Computed values

## CoHfSi (F-43m, cubic), under 16 GPa pressure
r2SCAN results
net magnetic moment: 0.34 μB per atom